Ba₂PbWO₆ (C2/m, monoclinic) was studied in DFT (r2SCAN), where its heat of formation equals -2.58 eV/atom.